Computed values

PBE run on orthorhombic magnesium zinc fluoride MgZnF₄ (Cmmm, orthorhombic), neutral V_Mg, periodic cell with 24 atoms finished: cell spin magnetic moment = 2 Bohr magnetons, largest single-site spin moment (m_max) = 0.164 Bohr magnetons
PBEsol run on triclinic Zn₄Si₃GeN₈ (P1, triclinic), neutral V_Si (site 2 of 3), periodic cell with 32 atoms (remark: doubtful: the moment doesn't fit the electron count, so bands are partly filled on this k-mesh) finished: cell spin magnetic moment = 2.803 Bohr magnetons, largest single-site spin moment (m_max) = 0.478 Bohr magnetons
PBE run on monoclinic GeSi₂N₄ (P2₁/m, monoclinic), C_N (site 1 of 4), 6.25% C-doped finished: cell spin magnetic moment = 1 Bohr magnetons, largest single-site spin moment (m_max) = 0.234 Bohr magnetons
WC run on cubic rubidium potassium titanium chloride RbKTiCl₆ (F4̄3m, cubic), Sb_Ti, substituted fraction x = 1/4 finished: cell spin magnetic moment = 1 Bohr magnetons, largest single-site spin moment (m_max) = 0.197 Bohr magnetons